{"compound": "NbPd (101) surface", "space_group": "P4/mmm", "system": "t_film = 6.9 Å", "method": "r2SCAN", "remark": "doubtful", "density of states within about 0.2 eV of the Fermi level [states/eV per atom]": 1.010}
{"compound": "IrRhGe4 (110) surface", "space_group": "I41/amd", "system": "t_film = 8.3 Å", "method": "LDA", "density of states within about 0.2 eV of the Fermi level [states/eV per atom]": 0.544}
{"compound": "Ba6PtNi (10-10) surface", "space_group": "P-31c", "system": "t_film = 13.2 Å", "method": "r²SCAN+rVV10", "density of states within about 0.2 eV of the Fermi level [states/eV per atom]": 0.828}
{"compound": "Cr4Ni", "space_group": "Fmmm", "system": "(010) surface, 7.7 Å film", "method": "N12", "density of states within about 0.2 eV of the Fermi level [states/eV per atom]": 1.270}
{"compound": "Co2Pt3", "space_group": "I4/mmm", "method": "r²SCAN+SOC", "density of states within about 0.2 eV of the Fermi level [states/eV per atom]": 0.772, "largest spin moment on one atom [μB]": 2.150, "largest orbital moment on one atom, in size [μB]": 0.077}
{"compound": "LaY5Sb6 (010) surface", "space_group": "C2/m", "system": "t_film = 6.5 Å", "method": "r²SCAN+rVV10", "density of states within about 0.2 eV of the Fermi level [states/eV per atom]": 0.461}
{"compound": "Sr4Ca3Zn2 (010) surface", "space_group": "C2/m", "system": "t_film = 6.3 Å", "method": "HSEsol", "density of states within about 0.2 eV of the Fermi level [states/eV per atom]": 0.864}
{"compound": "Ni3AgSn3 (010) surface", "space_group": "Cm", "system": "t_film = 8.2 Å", "method": "HSE06", "density of states within about 0.2 eV of the Fermi level [states/eV per atom]": 0.396}
{"compound": "TaSeTe", "space_group": "P3m1", "system": "two-dimensional crystal, 1 layer thick", "method": "r²SCAN+D3(BJ)", "density of states within about 0.2 eV of the Fermi level [states/eV per atom]": 0.689}
{"compound": "PdNiCu (110) surface", "space_group": "I4mm", "system": "t_film = 3.7 Å", "method": "r2SCAN", "density of states within about 0.2 eV of the Fermi level [states/eV per atom]": 0.752, "spin polarisation near the Fermi level [%]": -50.36, "largest spin moment on one atom [μB]": 1.013}
{"compound": "La3Co2Ga3", "space_group": "C2/m", "method": "PBEsol", "density of states within about 0.2 eV of the Fermi level [states/eV per atom]": 0.582, "shear modulus (Hill average) [GPa]": 33.93, "Young's modulus (Hill average) [GPa]": 87.81, "Poisson's ratio (Hill average)": 0.294, "longitudinal speed of sound in a polycrystal [km/s]": 3.974, "transverse speed of sound in a polycrystal [km/s]": 2.146}
{"compound": "CaMgIn (100) surface", "space_group": "P4/nmm", "system": "t_film = 17.8 Å", "method": "HSE06", "remark": "doubtful", "density of states within about 0.2 eV of the Fermi level [states/eV per atom]": 0.410}
{"compound": "Hf5SnSb2 (101) surface", "space_group": "I4/mcm", "system": "t_film = 10.0 Å", "method": "vdW-DF-C09", "density of states within about 0.2 eV of the Fermi level [states/eV per atom]": 0.850}
{"compound": "V2Al3", "system": "thin film exposing the (100) face, ~9 Å thick ({310} of the parent cubic lattice), outermost Al replaced by Ga", "method": "HSE06", "density of states within about 0.2 eV of the Fermi level [states/eV per atom]": 0.494}
{"compound": "LaRhGe", "space_group": "P63/mmc", "system": "(11-20) surface, 6.4 Å film", "method": "r2SCAN", "density of states within about 0.2 eV of the Fermi level [states/eV per atom]": 0.962}
{"compound": "Hf3ZnGa3 (100) surface", "space_group": "C2/m", "system": "t_film = 9.5 Å", "method": "PBEsol", "density of states within about 0.2 eV of the Fermi level [states/eV per atom]": 0.620}
{"compound": "LaAg4Al2 (100) surface", "space_group": "I4/mmm", "system": "t_film = 3.5 Å", "method": "HSE06", "remark": "doubtful", "density of states within about 0.2 eV of the Fermi level [states/eV per atom]": 0.485}
{"compound": "La2Pt2Au (100) surface", "space_group": "P4/mbm", "system": "t_film = 11.5 Å", "method": "PBEsol", "remark": "doubtful", "density of states within about 0.2 eV of the Fermi level [states/eV per atom]": 0.650}
{"compound": "Ag8Sb", "space_group": "I4/mmm", "method": "SG4", "density of states within about 0.2 eV of the Fermi level [states/eV per atom]": 0.280}
{"compound": "W2RuNi", "system": "thin film exposing the (100) face, film thickness ca. 8 Å, Miller indices {110} in the underlying tetragonal lattice, Rh substitution at the outermost Ni positions", "method": "HSE06", "density of states within about 0.2 eV of the Fermi level [states/eV per atom]": 0.715}
{"compound": "AuInSb (11-20) surface", "space_group": "P3m1", "system": "t_film = 12.2 Å", "method": "LDA", "density of states within about 0.2 eV of the Fermi level [states/eV per atom]": 0.467}
{"compound": "La3AuZn2", "system": "(110) film, about 8 Å thick, with Hg for the outermost Au", "method": "HSE06", "density of states within about 0.2 eV of the Fermi level [states/eV per atom]": 0.811}
{"compound": "NiCu2Al", "space_group": "I-4m2", "method": "WC", "density of states within about 0.2 eV of the Fermi level [states/eV per atom]": 0.434, "mean Fermi velocity [10⁵ m/s]": 6.586}
{"compound": "Mg2Sc3Pd4", "system": "(0001) film, about 9 Å thick (on the ordered crystal's own axes)", "method": "HSEsol", "density of states within about 0.2 eV of the Fermi level [states/eV per atom]": 0.550}